Within HSE06 ΔSCF on r2SCAN geometries, the O atom (of those within 4 Å) whose 1s level changes most at an O vacancy (charge +2) in indium gallium oxide (amorphous, 3 In per 1 Ga) (remark: not checked against measurements; a learned potential made the glass; some sites include a lasting rearrangement of the glass) is found to have a scatter (1σ) of the core-level O 1s binding-energy shift (over 16 sites) of 0.35 eV. The O atom (of those within 4 Å) whose 1s level changes most at an O vacancy holding one H (charge +1) in amorphous Ga-Zn oxide (Ga:Zn = 2:1) was studied in HSE06 ΔSCF on r2SCAN geometries (remark: not checked against measurements; a learned potential made the glass; some sites include a lasting rearrangement of the glass), where its scatter (1σ) of the core-level O 1s binding-energy shift (over 6 sites) equals 0.74 eV.